First-principles data

Formula  Case  Theory  Remark  Result
RuAl/Hf0.5Zr0.5O2/RuAl capacitor (polar Pca2_1 (001) film, (110) electrodes, short-circuited)  8 cation planes thick, ordered alloy, CsCl-type RuAl strained to fit the film, abrupt single-domain model, polarization counted from cubic fluorite, with 1/2 O added and 1/2 H added for each outermost cation at its top interface  r2SCAN+rVV10  not checked against measurements  difference between the polarities in the two interfaces' mean electron barrier (polarized up minus down) 0.07 eV; energy difference between the polarities (polarized up minus down) -0.19 J/m²; voltage on the top electrode that makes both polarities equally stable (to first order) 0.17 V
ferroelectric Pca2_1 Hf0.5Zr0.5O2(111) film sandwiched between Ru(0001) electrodes under short-circuit conditions  6 cation planes thick, ordered alloy, hcp Ru strained to fit the film, abrupt single-domain model, polarization counted from cubic fluorite, with Pt in place of the metal of the electrode's first plane at its top interface  TASK on r2SCAN+rVV10 geometries  not checked against measurements  difference between the polarities in the two interfaces' mean electron barrier (polarized up minus down) -0.27 eV
a shorted capacitor of polar (Pca21) ZrO2 (111) between Ru(0001) electrodes  6 cation planes thick, hcp Ru strained to fit the film, abrupt single-domain model, polarization counted from cubic fluorite, with 1 O added for each outermost cation at its top interface  LDA on r2SCAN+rVV10 geometries  not checked against measurements  difference between the polarities in the two interfaces' mean electron barrier (polarized up minus down) -0.28 eV; energy difference between the polarities (polarized up minus down) -0.43 J/m²
ferroelectric Pca2_1 Hf0.5Zr0.5O2(001) film sandwiched between Mo(110) electrodes under short-circuit conditions  8-cation-layer film, cation-ordered, strained bcc Mo electrodes matching the film, abrupt single domain, cubic fluorite taken as zero polarization, Ru in place of Mo in the top electrode's first plane  r2SCAN+rVV10  not checked against measurements; an electrode reconstructed  difference between the polarities in the two interfaces' mean electron barrier (polarized up minus down) 0.48 eV; energy difference between the polarities (polarized up minus down) -0.76 J/m²; voltage on the top electrode that makes both polarities equally stable (to first order) 0.67 V
a shorted capacitor of wurtzite Al0.67Sc0.33N (0001) between W(110) electrodes  8 cation planes thick, ordered alloy with zigzag chains of the rarer cation, bcc W strained to fit the film, abrupt single-domain model, with 1/3 N removed for each outermost cation at its top interface  PBEsol on r2SCAN+rVV10 geometries  not checked against measurements  difference between the polarities in the two interfaces' mean electron barrier (polarized up minus down) -0.15 eV; energy difference between the polarities (polarized up minus down) 0.49 J/m²
shorted FeCAP made of (001)-oriented Pca21 Hf0.5Zr0.5O2 and (111)-oriented, titanium-terminated TiN electrodes  8 cation planes thick, ordered alloy, rock-salt TiN strained to fit the film, abrupt single-domain model, polarization counted from cubic fluorite, with 1/2 F added for each outermost cation at its top interface  PBEsol on r2SCAN+rVV10 geometries  not checked against measurements; sensitive to spin  difference between the polarities in the two interfaces' mean electron barrier (polarized up minus down) 0.28 eV
tetragonal PbZr0.5Ti0.5O3(001) thin film (space group P4mm) with rhodium (001) top and bottom electrodes shorted together  16 cation planes thick, ending in (Zr,Ti)O2 below and PbO above, ordered alloy, fcc Rh strained to fit the film, single domain  RPBE on r2SCAN+rVV10 geometries  not checked against measurements; the electrode is strained by up to 6.0%; an interface reacted  difference between the polarities in the two interfaces' mean electron barrier (polarized up minus down) 0.34 eV; energy difference between the polarities (polarized up minus down) -1.01 J/m²
a shorted capacitor of wurtzite Al0.67Sc0.33N (0001) on Pt(111) and under Nb-ended NbN(111)  8 cation planes thick, ordered alloy with zigzag chains of the rarer cation, fcc Pt and rock-salt NbN strained to fit the film, abrupt single-domain model  PBEsol on r2SCAN+rVV10 geometries  not checked against measurements; the top electrode is strained by up to 5.0%; a band edge is near the Fermi level in r2SCAN+rVV10, so carriers may spill into the film  difference between the polarities in the two interfaces' mean electron barrier (polarized up minus down) -0.78 eV
Ru(0001)/w-AlN(0001)/Ru(0001) junction in short circuit  8 cation planes thick, hcp Ru strained to fit the film, abrupt single-domain model, with 1/3 N removed for each outermost cation at its top interface  r2SCAN+rVV10  not checked against measurements  difference between the polarities in the two interfaces' mean electron barrier (polarized up minus down) -1.09 eV; energy difference between the polarities (polarized up minus down) 0.30 J/m²; voltage on the top electrode that makes both polarities equally stable (to first order) -0.11 V
shorted thin-film capacitor of wurtzite-structured AlN(0001) with Ti-terminated TiN(111) as top and bottom electrodes  8 cation planes thick, rock-salt TiN strained to fit the film, abrupt single-domain model, with 1/3 N added for each outermost cation at its top interface  RPBE on r2SCAN+rVV10 geometries  not checked against measurements  difference between the polarities in the two interfaces' mean electron barrier (polarized up minus down) -0.13 eV; energy difference between the polarities (polarized up minus down) -1.78 J/m²
a shorted capacitor of polar (Pca21) Hf0.5Zr0.5O2 (001) between O-ended IrO2(100) electrodes  8 cation planes thick, ordered alloy, rutile IrO2 strained to fit the film, abrupt single-domain model, polarization counted from cubic fluorite, with 1/2 N added for each outermost cation at its top interface  TASK on r2SCAN+rVV10 geometries  not checked against measurements; an electrode reconstructed  difference between the polarities in the two interfaces' mean electron barrier (polarized up minus down) 0.92 eV
a shorted capacitor of polar (Pca21) Hf0.5Zr0.5O2 (111) between Pt(111) electrodes  6 cation planes thick, ordered alloy, fcc Pt strained to fit the film, abrupt single-domain model, polarization counted from cubic fluorite, with 1/2 N added for each outermost cation at its top interface  TASK on r2SCAN+rVV10 geometries  not checked against measurements; an electrode reconstructed  difference between the polarities in the two interfaces' mean electron barrier (polarized up minus down) -0.43 eV
a shorted capacitor of polar (Pca21) HfO2 (001) between Ti-ended TiN(111) electrodes  8 cation planes thick, rock-salt TiN strained to fit the film, abrupt single-domain model, polarization counted from cubic fluorite, with 1/2 O removed and 1/2 F added for each outermost cation at its top interface  LDA on r2SCAN+rVV10 geometries  not checked against measurements  difference between the polarities in the two interfaces' mean electron barrier (polarized up minus down) -0.24 eV; energy difference between the polarities (polarized up minus down) -0.23 J/m²
ferroelectric Pca2_1 HfO2(111) film sandwiched between Ru(0001) electrodes under short-circuit conditions  6 cation planes thick, hcp Ru strained to fit the film, abrupt single-domain model, polarization counted from cubic fluorite, with 1/2 H added for each outermost cation at its top interface  PBEsol on r2SCAN+rVV10 geometries  not checked against measurements  difference between the polarities in the two interfaces' mean electron barrier (polarized up minus down) -0.10 eV; energy difference between the polarities (polarized up minus down) -0.16 J/m²
tetragonal PbZr0.5Ti0.5O3(001) thin film (space group P4mm) with platinum (001) top and bottom electrodes shorted together  16 cation planes thick, ending in (Zr,Ti)O2 below and PbO above, ordered alloy, fcc Pt strained to fit the film, abrupt single-domain model  RPBE on r2SCAN+rVV10 geometries  not checked against measurements  difference between the polarities in the two interfaces' mean electron barrier (polarized up minus down) -0.12 eV; energy difference between the polarities (polarized up minus down) -1.17 J/m²